First-principles data

Within r2SCAN+rVV10, a C atom (bonded to 4 Si of the surface) of reacted CF (split into C (on Si) and F (on Si)) on adsorbate-free CoSi2(111) cut to expose an intact Si-Co-Si sandwich layer (coverage = 0.91/nm2) (remark: other products may be lower) is found to have a shortest bond length C-Si (to the surface) of 1.90 Å, a longest bond length C-Si (to the surface) of 2.00 Å and a height above the adsorbate-free surface's top heavy atom of -0.3 Å. the gas-phase addition Ta((CH3)3CN)(N(CH3)2)3 + HI → Ta((CH3)3CNH)(N(CH3)2)3I was studied in collision theory for hard spheres 5 Å across (remark: not checked against measurements; no saddle was found, and the real rate may be far lower; may be far slower at low pressure), where its log10 of an upper bound on the rate constant in cm³ molecule⁻¹ s⁻¹ (100 °C, high-pressure limit) equals -9.6, its log10 of an upper bound on the rate constant in cm³ molecule⁻¹ s⁻¹ (200 °C, high-pressure limit) equals -9.6, its log10 of an upper bound on the rate constant in cm³ molecule⁻¹ s⁻¹ (300 °C, high-pressure limit) equals -9.6 and its log10 of an upper bound on the rate constant in cm³ molecule⁻¹ s⁻¹ (400 °C, high-pressure limit) equals -9.5. Within r2SCAN+rVV10, the reaction N-[C3H7Cl2Si]* + HfCl4 → N-HfCl3* + [C3H7Cl2Si]Cl at a full inhibitor layer of trichloro(propyl)silane (bound by Si(nPr)Cl3 + H* → SiC3H7Cl2* + HCl; 2.6 per nm²), less one molecule per cell, on amorphous Si3N4 with 4.3 NH2 and 4.3 NH per nm² (1.16 nm² cell) (remark: not checked against measurements; its edge-sharing tetrahedra may be unusually reactive; one patch of a glass that a learned potential made; the slab has a lower form) is found to have a reaction energy (from the separated reactants to the adsorbed products) of -0.25 eV and a reaction energy (from the separated reactants to the separated products) of 0.44 eV. MoF6* → MoF5* + F* on Mo(110) precovered with 5.3 CH3/nm² (periodic surface cell of 1.12 square nanometres) was studied in harmonic transition-state theory on rev-vdW-DF2 (remark: this method missed its lab check on clean surfaces' barriers; the barrier may be too high, as the path starts above the reactants' lowest state; may be too fast, as any rise to the separated fragments isn't counted), where its log10 of the forward rate constant in s⁻¹ (200 °C) equals 8.0, its log10 of the forward rate constant in s⁻¹ (300 °C) equals 8.8, its log10 of the forward rate constant in s⁻¹ (400 °C) equals 9.4 and its log10 of the reaction probability per collision from the gas (300 °C, if the layer doesn't block it) equals 0.0. Within r2SCAN+rVV10, one triplet O2 molecule in amorphous phase of Si2N2O (at rest in the lowest-energy site of one cell, centered 2.58 Å from the nearest atom of the pristine glass, shortest O–O contact 2.54 Å) (remark: a learned potential made the glass; the search can miss sites where the gas takes an electron or reacts) is found to have a harmonic wavenumber of the guest with the glass held still (highest mode) of 1610 cm-1, a harmonic wavenumber of the guest with the glass held still (2nd highest mode) of 220 cm-1, a harmonic wavenumber of the guest with the glass held still (3rd highest mode) of 150 cm-1, a harmonic wavenumber of the guest with the glass held still (4th highest mode) of 110 cm-1, a harmonic wavenumber of the guest with the glass held still (5th highest mode) of 90 cm-1 and a harmonic wavenumber of the guest with the glass held still (6th highest mode) of 80 cm-1. the reaction Al(CH3)2Cl* + RuCl4* → Al(CH3)2Cl2* + RuCl3* on the Al-terminated RuAl(100) surface was studied in rev-vdW-DF2 (remark: close to its periodic image, so may depend on the cell's size; further bonds break past the saddle), where its Ru-Cl distance in the transition state (breaking bond) equals 2.99 Å, its Al-Cl distance in the transition state (forming bond) equals 3.58 Å, its magnitude of the transition state's imaginary frequency (rigid slab) equals 105 cm-1, its net Bader charge on the adsorbate in the transition state equals -3.41 e and its zero-point correction to the forward barrier equals 0.01 eV. Within rev-vdW-DF2, atomic F on the Al-terminated γ-TiAl(110) surface (indices of the four-atom cell, 1.5 F atoms/nm², most stable site) (remark: this method missed its lab check on pure metals) is found to have an adsorption energy (F taken from gaseous HF minus ½ H2, negative if exothermic) of -1.57 eV. the [Ti(OH)3(H2O)3]⁺(aq)/[Ti(OH)3(H2O)3](aq) half-cell was studied in r2SCAN-D4/SMD//B3LYP-D4 with 12 explicit outer waters (remark: the method's mean absolute error on like measurements is 0.30 V), where its standard reduction potential vs SHE equals -0.98 V.